Calculated properties

linear response in PBEsol predicts that Ti2AsTe2 in R-3m, no. 166 has an electron-phonon coupling parameter λel-ph of 0.31.